Crystal, Space group, Method, net spin moment [μB/atom]
ZrCo2B2, I4/mmm, DFT-PBE, 0.00